Computed values

Formula; Symmetry; Case; Theory; Remark; Result
Pd2Te3; R-3c; (10-11) surface, 11.5 Å film; HISS; -; calculated bandgap energy 0.00 eV
SrMg2SbBi; Cm; -; optPBE-vdW; -; calculated bandgap energy 0.97 eV
(11-20)-oriented rhombohedral MgSc₂Pd₄Sn surface; R-3m, no. 166; 4.6 Å slab; HSE06 hybrid DFT; doubtful; density of electronic states g(E) within roughly 0.2 eV on either side of the Fermi level 0.377 states/eV per atom
D019 Fe₃Ga; -; sodium substitutional on gallium (Na_Ga), substitution level 1/6; PBEsol+DMFT; -; "largest screened d-shell local moment in the paramagnetic phase 1.884 μ_B; largest equal-time local magnetic moment of any d shell 2.389 μ_B"
(001)-oriented monoclinic BiGaO₃ surface; P2₁/c, no. 14; 3.8 Å slab; HSE06 hybrid DFT; -; calculated direct band gap 4.681 eV
Y2Sc3InN6; P3m1; P substituting for N (site 2 of 6), 1 in 18; EV93; -; "calculated max. energy gap near EF 0.461 eV; calculated E_LUMO − E_HOMO 0.461 eV"
rhombohedral Pd₅Ni; R32, no. 155; -; MACE-MPA-0 (machine-learned potential); -; "Voigt–Reuss–Hill shear modulus 46.83 GPa; isotropic Young's modulus in the Voigt–Reuss–Hill (VRH) scheme 127.2 GPa; C11 217.4 GPa; C12 139.3 GPa; C13 93.04 GPa; C33 259.0 GPa"
monoclinic VMo₃Ge₅Si₃; Pm, no. 6; antimony substitutional on germanium (Sb_Ge) (site 1 of 5), substitution level 1/10; r2SCAN meta-GGA; -; "lattice parameter along the a axis 6.301 Å; cell length b 3.401 Å; lattice constant c 8.526 Å; mean dopant-site bond length (CN = 10) 2.826 Å; relative change in mean atomic volume 1.915 %"
rhombohedral Ca₃Au₄Sn; R-3m, no. 166; -; r2SCAN+SOC; -; density of electronic states g(E) within roughly 0.4 eV on either side of the Fermi level 0.375 states/eV per atom
Au5AgZn4; P4/mmm; (110) surface, 6.4 Å film; DFT-LDA; -; E_vac − EF 4.71 eV
pyrite-type PdN2; Pa-3; O substituting for N, 1 in 32; MACE-MPA-0 (machine-learned potential); -; substitution energy -0.72 eV
monoclinic Ag₂V₂TiS₆; C2/m, no. 12; -; PBEsol+DMFT; -; "largest screened d-shell local moment in the paramagnetic phase 1.037 μ_B; largest equal-time local magnetic moment of any d shell 2.013 μ_B; m*/m_band 2.298"
(100)-oriented orthorhombic AgAl₃ surface; Pmmn, no. 59; 7.3 Å slab; OFR2; doubtful: it includes the strain energy of another functional's geometry; surface energy γ 0.94 J m⁻²
monoclinic Zr₄Ta₂Si₃C₂; C2, no. 5; -; HSE06 hybrid DFT; -; "density of electronic states g(E) within roughly 0.4 eV on either side of the Fermi level 0.316 states/eV per atom; alloy formation enthalpy from the C2/m parent compounds Zr₄Ta₂C₅ and Zr₄Ta₂Si₅ 213.8 meV atom⁻¹"
Be12Mo; I4/mmm; neutral Be-on-Mo antisite, 52-atom cell; r2SCAN meta-GGA; -; density of electronic states g(E) within roughly 0.4 eV on either side of the Fermi level 0.147 states/eV per atom
monoclinic InGeS₃; C2/m, no. 12; nanosheet, 2-layer; rVV10; -; IP 6.08 eV
(110)-oriented tetragonal La₄YGa₅ surface; P4/mmm, no. 123; 10.3 Å slab; AM05; -; E_vac − EF 2.27 eV
monoclinic Ag₂Ga₂STe₃; C2, no. 5; arsenic substitutional on tellurium (As_Te) (site 1 of 2), substitution level 1/12; r2SCAN meta-GGA; -; "total spin magnetic moment of the cell 1 μ_B; maximum site-projected spin moment 0.271 μ_B"
trigonal Ba₃Mn₂WO₉; P-3m1, no. 164; neutral lithium at an interstitial site (Liᵢ), 30-atom supercell; BEEF-vdW; doubtful: the moment doesn't fit the electron count, so bands are partly filled on this k-mesh; "total spin magnetic moment of the cell 16.87 μ_B; maximum site-projected spin moment 3.889 μ_B"
tetragonal Zr₂Si; I4/mcm, no. 140; antimony substitutional on silicon (Sb_Si), substitution level 1/8; r2SCAN+SOC; -; substitution energy 0.50 eV
delafossite PdCoO₂; R-3m, no. 166; ruthenium substitutional on palladium (Ru_Pd), substitution level 1/7; r2SCAN+rVV10; doubtful: differences from other cells or methods may come from unequal k-meshes, smearings or other settings; maximum site-projected spin moment 1.378 μ_B
Ti2TaRu4Al; R3m; neutral Ta vacancy, 32-atom cell; HSE12; -; density of electronic states g(E) within roughly 0.4 eV on either side of the Fermi level 0.338 states/eV per atom
MoRuAl4; Cmmm; (010) surface, 4.2 Å film; DFT (PBEsol); -; density of electronic states g(E) within roughly 0.2 eV on either side of the Fermi level 0.165 states/eV per atom
tetragonal Ti₂MoCu; P4/mmm, no. 123; -; DFT (PBEsol); -; frequency of the lowest Γ-point optical mode (negative values denote imaginary frequencies) 135.9 1/cm